We ran HSE06@PBE on YAlO3 (space group #155) and found that its computed smallest direct gap is 6.087 eV. When Si5C7 (space group Amm2) (at 2 GPa) is calculated with rev-vdW-DF2, the lattice constant a is 6.441 Å, the lattice constant b is 2.823 Å, the lattice constant c is 16.37 Å, the density is 2.506 g/cm³, the mean distance to the nearest neighbour is 1.666 Å and the shortest distance from C to its first shell of neighbours is 1.437 Å.